First-principles data

formula, system, theory, remark, result
"InAs0.6875P0.3125/In0.8125Ga0.1875As heterojunction, pseudomorphic on InAs0.6875P0.3125(001)", -, HSE06+SOC, -, CBM of In0.8125Ga0.1875As relative to InAs0.6875P0.3125 -0.115 eV; VBM of InAs0.6875P0.3125 relative to In0.8125Ga0.1875As -0.121 eV; calculated band gap E_g of InAs0.6875P0.3125 0.605 eV; calculated band gap E_g of In0.8125Ga0.1875As 0.369 eV
NbRh3 (111) (Pm-3m)/Al2O3 (0001) (R-3c) junction, -, r2SCAN+rVV10, this method failed a lab check: work of separation, work of separation per unit area 2.09 J m-2
amorphous Ca0.7Ti0.3O1.3/GaN interface, -, r2SCAN with hybrid band edges, a learned potential made the glass, valence-band offset ΔE_v (barrier for holes) 0.998 eV
Mo (110) on a scheelite-type CaMoO4 (112) substrate, -, r2SCAN+rVV10 with HSE06 band edges, -, n-type Schottky barrier height 0.61 eV
CdCl2 (0001) (R-3m)/Bi2O2Te (101) (I4/mmm) heterojunction, -, r2SCAN+rVV10 with HSE06 band edges, -, VBM of CdCl2 relative to Bi2O2Te -4.58 eV
"ZnS0.3125Se0.5Te0.1875/AlAs0.75P0.1875Sb0.0625 heterojunction, pseudomorphic on Ge(110)", -, HSE06+SOC, -, VBM of ZnS0.3125Se0.5Te0.1875 relative to AlAs0.75P0.1875Sb0.0625 -0.374 eV; calculated band gap E_g of ZnS0.3125Se0.5Te0.1875 2.105 eV; calculated band gap E_g of AlAs0.75P0.1875Sb0.0625 1.839 eV
TiC (100) (Fm-3m)/Ti2AlC (0001) (P6_3/mmc) junction, -, r2SCAN+rVV10, -, work of separation per unit area 4.04 J m-2; shortest nearest-neighbor distance across the interface 2.19 Å; contact potential difference -0.22 eV
monolayer PtTe2 on Mo(111), -, r2SCAN+rVV10 with HSE06 band edges, "the sheet didn't stay whole; this method failed a lab check: a barrier's change between two contacts, against spectra", n-type Schottky barrier height 1.211 eV; p-type Schottky barrier height -0.56 eV
InBr (010) (Cmcm)/SrTiN2 (001) (P4/nmm) junction, -, r2SCAN+rVV10, -, work of separation per unit area 0.49 J m-2; shortest nearest-neighbor distance across the interface 2.27 Å; interface dipole (ID) 0.91 eV
Co2FeAl (110) (Fm-3m)/ZnSnP2 (110) (I-42d) junction, -, r2SCAN+rVV10, -, shortest nearest-neighbor distance across the interface 2.15 Å; interface dipole (ID) 0.42 eV
S_Ge or S_Si at the Si0.5Ge0.5/Si(111) interface, 0.65×10¹⁴ cm⁻², DFT (r2SCAN), the alloy is an ordered stand-in, segregation energy relative to bulk silicon 0.01 eV; segregation energy E_seg from the Si0.5Ge0.5 interior -0.16 eV
TaN (100) (Fm-3m)/TaIr3 (100) (Pm-3m) junction, -, r2SCAN+rVV10, -, work of separation per unit area 4.33 J m-2; shortest nearest-neighbor distance across the interface 2.40 Å; contact potential difference -1.93 eV